Simulation summary

Calculations on an In atom (bonded to 5 O; 2.48 Å from the defect) at interstitial H (charge -1; as a hydroxyl; nearest metals In at 2.5 Å, In at 2.5 Å, In at 2.6 Å, Zn at 2.9 Å and Ga at 3.1 Å) in amorphous InGaZnO4 with DFT (r2SCAN) (remark: not checked against measurements; a learned potential made the glass; metals trap two of the electrons, and in HSE06 such forms are almost never as stable as charge +1; includes a lasting rearrangement of the glass; without the cell's charged background, about 0.2 eV higher per unit of positive charge; with the core hole its sign may differ) yield an initial-state ΔBE(In 1s) vs. the In mean in the defect-free film of 0.32 eV and a change in the atom's initial-state In 1s binding energy on introducing the defect of 0.38 eV.